Computed values

tetragonal Nb3Ta4Ti in P4/mmm by GGA-PBEsol => compression modulus 184 GPa
triclinic CdIn2SSe2Te in P1 by r2SCANh (remark: doubtful: it includes the strain energy of another functional's geometry) => mixing energy relative to CdIn2S2Se2 and CdIn2Te2Se2 in the C2 structure 3.942 meV/atom
NaAlBiH in P63mc by r²SCAN => calculated energy gap 1.3 eV
HfOsCoGa in F-43m by mBEEF => heat of formation -0.5 eV per atom
orthorhombic Cd2MgSe5Zn2 in Imm2 by r²SCAN => heat of formation -0.9 eV per atom
Ca4O4BrCl3 in Cm by HSE06+D3(BJ) => heat of formation -2.4 eV per atom
monoclinic AlB2GaInN5 in Cm, -0.8% biaxial strain in the (001) plane by r²SCAN => longest center-to-vertex distance in the Al coordination polyhedron 1.904 Å, strain along the (001) plane normal 0.586 %
trigonal GeSiSn in P-3m1, +4.5% biaxial strain in the (0001) plane by rSCAN => calculated energy gap 0.0 eV
orthorhombic BaGa2S2Se2 in Cccm, on the lattice of BaAl2S2Se2 by AK13 => calculated energy gap 3.1 eV
tetragonal AsO2Sc2 in I4/mmm by GGA-PBEsol => ρ 4.405 g/cc, mean nearest-neighbour distance 2.268 Å, unit-cell parameter a 3.527 Å, cell parameter along the c axis 11.93 Å, average distance from the Sc site to its 4 nearest neighbors 2.043 Å
tetragonal In2SiZr in I4/mmm by SCAN+rVV10 => atomic volume 20 A^3/atom
tetragonal HfRu2Si in P4/mmm by PBEsol+DMFT => maximum long-time d-shell magnetic moment in the paramagnetic phase 0.044 Bohr magnetons, max. instantaneous d moment 1.437 Bohr magnetons, quasiparticle mass enhancement 1.102
cubic GaLiPtZr in F-43m, +1.5% biaxial strain in the (001) plane by LAK => energy relative to the unstrained structure 4.641 meV/atom, mean biaxial stress (tension positive) 2.816 GPa
rhombohedral cadmium cyanamide (CdCN2) in R-3m, +1.6% biaxial strain in the (11-20) plane by HSE06+BSE => Eb (lowest direct exciton) 0.419 eV, n(589 nm) with excitonic effects 2.150
monoclinic BaCaFe in P2_1/m by GGA-PBEsol => density of states within about 0.2 eV of the Fermi energy 1.160 states/eV per atom, spin polarization near the Fermi level -40.99 %, maximum local spin moment 2.110 Bohr magnetons
trigonal CaCd5P4 in P-3m1 by PET-OMat-S (machine-learned potential) => lowest zone-center optical phonon frequency (negative if imaginary) 32.99 1/cm
Ag3Si in Cmmm by MACE-MPA-0 (machine-learned potential) => polycrystalline shear modulus in the Voigt-Reuss-Hill approximation 20.03 GPa, modulus of elasticity (Hill average) 55.58 GPa, Poisson's ratio (Hill) 0.388, longitudinal sound velocity vl (polycrystalline) 3.583 km s⁻¹, polycrystalline shear wave velocity 1.535 km s⁻¹, θD^el 200.2 K
Na2Cu2ZrTe4 in C2/m by HSE06 => heat of formation -0.8 eV per atom
BaSb2B2O7 in R32 by mTASK => directionally averaged hole effective mass (harmonic mean) 1.036 m_e
AgYZn4 in P6/mmm by optPBE-vdW => atomic volume 18 A^3/atom
cubic Ba3MgO4 in Pm-3m by r²SCAN => atomic volume 19 A^3/atom
rhombohedral AsCdSbSn in R3m by PET-OMat-S (machine-learned potential) => compression modulus 37 GPa
Ti3Ru4Cu in Pmmm, on the lattice of Ti3Ru4Al by GGA-PBEsol => intrinsic resistivity at 300 K 29 μΩ cm
tetragonal BaMg4SiSn2 in P4/mmm by HSE06 (remark: without LO-TO splitting) => highest-frequency Γ mode without LO–TO splitting 294 1/cm
tetragonal CHfSc2Sn in P4/mmm by HSE06 => lowest zone-center optical phonon frequency (negative if imaginary) 120.8 1/cm
Ga3AlP2Sb2 in Cmm2, +1.5% uniaxial strain along [001] by B3LYP => calculated energy gap 1.1 eV
α-nitrogen (N), at 2 GPa by vdW-DF3-opt1 => atomic volume 16 A^3/atom
rhombohedral Cs2F6InRb in R-3 by HSE06 => calculated direct gap Eg,dir 7.891 eV
HgPtCl6 in C2/m by TASK => directionally averaged hole effective mass (harmonic mean) 1.901 m_e
orthorhombic Al4NbTi in Amm2 by HSE06 => density of states within about 0.2 eV of the Fermi energy 0.318 states/eV per atom
tetragonal CoH2Ti2 in I4/mmm by PET-OMat-S (machine-learned potential) => compression modulus 152 GPa
tetragonal AlGaK2Te4 in I-42m by r2SCAN+D3(BJ)-ATM => lowest zone-center optical phonon frequency (negative if imaginary) 62.09 1/cm, direction-averaged optical dielectric constant 6.196, static refractive index n(0) averaged over directions 2.489